| Crystal | Symmetry | System | Functional | Result |
|---|---|---|---|---|
| CuBO$_2$ | I$\bar{4}$2d | - | GW (G0W0 from r2SCAN) | calculated largest energy gap near the Fermi level 2.490 eV; calculated energy gap between occupied and unoccupied states 2.490 eV |
| Na$_2$CdSnO$_4$ | P2/m | N-for-O substitution (next to 1 Cd, 3 Na and 2 Sn), sublattice concentration 1/16 | HSE06 hybrid DFT | calculated largest energy gap near the Fermi level 2.121 eV; calculated energy gap between occupied and unoccupied states 2.121 eV; net spin magnetic moment per cell 1 μB; maximum local spin moment 0.694 μB |
| InGaAl3N5 | Cm | O atom occupying a N lattice site (ON) (next to 2 Al, 1 Ga and 1 In), 1-in-15 replacement | r2SCAN+rVV10 | calculated largest energy gap near the Fermi level 1.821 eV; calculated energy gap between occupied and unoccupied states 0.000 eV |
| ordered ZnSe$_{0.125}$Te$_{0.875}$ | Pmm2 | - | HSE06 hybrid DFT | calculated largest energy gap near the Fermi level 1.999 eV; calculated energy gap between occupied and unoccupied states 1.999 eV |